Relaxed structures from a DFT study of the aqueous cleavage of the Si-O bond of SiF3-OSi(OH)3 (a cluster model of SiO2) by acid hydrolysis with H3O⁺; 6 further explicit waters

They can include metastable forms and fragments. Learned potentials proposed many of the starting structures.

The reactants' complex (3 F, 18 H, 11 O and 2 Si atoms, charge +1, singlet), relaxed in B3LYP-D4 in a continuum of water:
34
pbc="F F F"
O 1.809 0.578 -2.386
Si 0.474 -0.309 -2.15
O -0.863 0.568 -1.871
O 0.094 -1.192 -3.465
O 0.737 -1.299 -0.86
Si 1.468 -2.384 0.021
F 2.933 -2.642 -0.556
F 0.778 -3.809 0.001
F 1.709 -1.944 1.522
O -1.115 -2.013 1.271
O -0.708 2.62 -0.208
O 3.463 0.789 -0.263
O -2.831 -0.604 -0.325
O 1.291 1.513 1.349
O -2.555 1.443 1.455
O -0.529 0.165 2.477
H 2.463 0.671 -1.645
H -0.794 1.391 -1.308
H 0.746 -1.807 -3.832
H 0.732 2.01 0.71
H -1.539 -2.69 1.82
H 0.281 0.623 2.013
H -1.454 2.421 0.406
H -0.836 3.531 -0.516
H 4.051 0.032 -0.112
H -2.23 -0.235 -1.013
H -1.815 -1.668 0.663
H -3.619 -0.923 -0.791
H 2.042 1.148 0.832
H 4.05 1.562 -0.287
H -3.322 1.76 1.954
H -2.877 0.735 0.841
H -1.339 0.713 2.209
H -0.695 -0.753 2.043

The products' complex (3 F, 18 H, 11 O and 2 Si atoms, charge +1, singlet), relaxed in B3LYP-D4 in a continuum of water:
34
pbc="F F F"
O -1.276 1.54 0.296
Si 0.044 2.503 0.166
O 0.496 2.356 -1.418
O -0.315 4.037 0.587
O 1.221 2.053 1.18
Si 1.232 -2.239 0.738
F -0.22 -2.64 -0.056
F 1.699 -3.801 0.625
F 2.677 -1.868 1.547
O -1.837 -0.428 1.907
O 1.6 -1.19 -0.508
O 0.332 -1.755 2.079
O 3.36 0.791 0.062
O 0.239 -0.126 -2.326
O -2.264 0.005 -1.681
O -2.824 -1.981 0.088
H -1.686 1.115 -0.504
H 1.181 2.937 -1.784
H -1.125 4.443 0.242
H 4.111 0.587 0.642
H -2.383 -1.008 1.276
H -1.598 0.4 1.373
H 2.344 -0.56 -0.34
H 0.758 -0.648 -1.58
H -0.958 -0.953 2.028
H 2.009 1.574 0.819
H -2.917 0.246 -2.357
H 3.733 1.3 -0.676
H 0.429 0.84 -2.135
H -0.758 -0.213 -2.148
H -2.64 -0.749 -1.164
H 0.869 -1.455 2.83
H -3.544 -2.622 0.194
H -1.989 -2.489 0

An intermediate (3 F, 18 H, 11 O and 2 Si atoms, charge +1, singlet), relaxed in B3LYP-D4 in a continuum of water:
34
pbc="F F F"
O -1.755 -0.65 -0.263
Si -1.287 -0.28 1.27
O -1.399 -1.645 2.152
O -2.207 0.943 1.875
O 0.215 0.278 1.307
Si 1.85 0.118 1.205
F 2.712 0.599 2.501
F 1.987 1.717 0.571
F 1.816 -1.478 1.85
O 1.165 -0.5 -2.49
O 2.608 -0.43 -0.179
O -0.275 -2.426 -1.531
O 1.075 -3.583 0.275
O 0.075 3.019 -0.586
O -1.624 3.536 1.207
O -0.941 1.173 -2.074
H -1.635 0.061 -0.949
H -2.228 -2.146 2.172
H -3.163 0.815 1.97
H 0.541 -4.237 0.754
H 1.692 -0.584 -3.3
H 2.839 -1.371 -0.161
H -0.173 0.627 -2.384
H 0.28 -2.92 -0.801
H 0.339 -1.757 -1.995
H -0.94 -1.848 -1.041
H 1.317 -2.9 0.938
H 0.829 2.541 -0.136
H -0.359 2.338 -1.212
H -0.619 3.263 0.157
H -1.87 2.643 1.549
H -1.229 4.008 1.958
H 1.8 -0.36 -1.744
H -1.436 1.438 -2.866

The products' complex (3 F, 18 H, 11 O and 2 Si atoms, charge +1, singlet), relaxed in B3LYP-D4 in a continuum of water:
34
pbc="F F F"
O 0.661 -2.996 -1.798
Si 0.688 -1.372 -1.618
O -0.765 -0.73 -1.2
O 0.928 -0.731 -3.113
O 1.833 -1.002 -0.534
Si 1.623 -2.586 2.294
F 1.124 -3.538 1.12
F 1.689 -3.513 3.585
F 3.133 -2.196 2.006
O -1.278 1.769 -1.747
O 0.708 -1.315 2.527
O 0.523 1.99 -3.537
O -0.548 2.726 0.515
O 1.659 1.098 1.075
O -2.4 1.565 2.135
O -1.542 -0.889 1.348
H 0.832 -3.539 -1.013
H -1.08 -0.83 -0.258
H 1.641 -1.092 -3.662
H -1.239 2.423 1.157
H -1.157 0.78 -1.562
H -0.985 2.238 -0.882
H -2.217 -1.561 1.533
H -0.587 1.977 -2.486
H 0.197 2.18 -4.43
H 0.749 1.03 -3.533
H -0.475 3.688 0.62
H 1.36 0.57 1.836
H 0.911 1.706 0.879
H 1.771 -0.155 -0.005
H -3.323 1.782 1.921
H -2.319 1.717 3.091
H -0.197 -1.173 2.083
H -1.917 -0.022 1.654

An intermediate (3 F, 18 H, 11 O and 2 Si atoms, charge +1, singlet), relaxed in B3LYP-D4 in a continuum of water:
34
pbc="F F F"
O 1.261 2.363 -0.665
Si 0.608 0.881 -0.879
O -0.068 0.779 -2.33
O 1.778 -0.227 -0.665
O -0.506 0.578 0.35
Si -2.189 1.277 0.695
F -1.915 2.3 -0.536
F -3.696 1.926 0.972
F -1.638 1.732 2.148
O 2.949 2.593 1.623
O 0.701 -2.791 -0.345
O -2.762 -0.266 0.494
O 2.938 -0.103 1.731
O -1.742 -2.286 -0.806
O -1.622 -1.269 -3.206
O 0.36 -0.805 2.227
H 0.721 3.155 -0.81
H -0.625 0.021 -2.636
H 2.317 -0.217 0.177
H 3.79 -0.514 1.942
H 2.465 3.032 2.34
H -2.081 -1.521 -0.239
H 2.355 2.648 0.845
H 1.027 -3.426 -1.002
H -1.749 -1.951 -1.761
H -3.718 -0.381 0.613
H -0.749 -2.494 -0.577
H 3.054 0.88 1.822
H 1.19 -1.954 -0.519
H -0.145 -0.03 1.159
H -2.469 -0.985 -3.589
H -1.207 -1.834 -3.879
H 0.028 -0.469 3.075
H 1.337 -0.642 2.235

An intermediate (3 F, 18 H, 11 O and 2 Si atoms, charge +1, singlet), relaxed in B3LYP-D4 in a continuum of water:
34
pbc="F F F"
O -1.785 0.191 1.366
Si -1.271 0.34 -0.192
O -2.54 0.205 -1.233
O -0.555 1.806 -0.286
O -0.226 -0.761 -0.665
Si 0.615 -2.214 -0.539
F 1.133 -1.946 1.066
F 1.617 -3.55 -0.673
F -0.688 -3.127 -0.036
O 2.122 1.3 -0.362
O 2.002 0.322 2.051
O 0.005 1.348 3.127
O 2.128 -1.237 -1.157
O -0.617 3.642 1.69
O -2.114 -1.727 -3.144
O 0.192 -2.517 -2.332
H -2.347 -0.559 1.614
H -3.292 0.813 -1.173
H -0.667 2.494 0.419
H 2.731 1.974 -0.702
H 1.2 1.647 -0.461
H 2.154 0.808 1.177
H 1.703 -0.586 1.775
H -0.112 2.259 2.769
H -0.717 0.847 2.683
H 1.167 0.788 2.534
H 2.995 -1.634 -0.971
H 2.169 -0.265 -0.915
H 0.006 4.373 1.545
H -1.459 4.065 1.923
H -2.78 -2.429 -3.075
H -2.398 -1.031 -2.506
H 0.365 -3.414 -2.66
H -0.736 -2.224 -2.657
